Simulation summary

With rev-vdW-DF2, we obtain for Ta(N(CH3)2)4(NH3) adsorbed on N-terminated ε-TaN(10-11) (remark: some starts fell apart, so it may be short-lived) a d(Ta_ads–N_surf), shortest of 2.11 Å, a shortest Ta-Ta bond length at the adsorbate/surface interface of 3.04 Å, a d(N_ads–Ta_surf), shortest of 2.27 Å, a d(C_ads–Ta_surf), shortest of 2.79 Å, a d(H_ads–Ta_surf), shortest of 2.17 Å and a length of the longest Ta-N bond within the adsorbed species of 2.36 Å.